Simulation summary

YSc3In3N7 (R3m) | BLYP | average electron effective mass: 0.50 m0
rock-salt indium nitride | rSCAN | K_0: 187 GPa; vs experiment: bulk modulus 170 GPa (rocksalt)
Na4AgF3Br2 (Immm) | DFT (PBEsol) | E_form: -1.83 eV atom⁻¹
Na3SbO4 (P-43n), -1% biaxial strain in the (111) plane | PET-OMat-S (machine-learned potential) | ΔE vs. the undeformed cell: 0.421 meV/atom | mean in-plane stress σ_∥ (positive = tensile): -0.388 GPa